compound & space group & theory & nearest-neighbour Hf–N distance [angstrom] & nearest-neighbour Zr–N distance [angstrom] & nearest-neighbour U–N distance [angstrom] \\
\hline
monoclinic U$_{3}$Hf$_{2}$ZrN$_{6}$ & C2/m, monoclinic & r²SCAN & 2.25 & 2.28 & 2.46 \\